Computed values

non-crystalline Al2O3 carrying 7.2 fluorine atoms per nm² of surface, surface Al atom (bonded to 4 O and F, and to Cl of the adsorbate; 1.7 Å below the adsorbate-free surface's top heavy atom) beside intact adsorbed ZrCl4, coverage 0.90 × 10¹⁴ cm⁻² | r²SCAN+rVV10 (remark: one small patch, and a learned potential made the glass; the surface is metastable, as it has a lower form; a bond of the surface opens) | minimum Al–O bond length: 1.81 Å | length of the longest aluminum–oxygen bond: 2.19 Å | Al–F bond length: 1.82 Å | Al–Cl(ads) bond length: 2.29 Å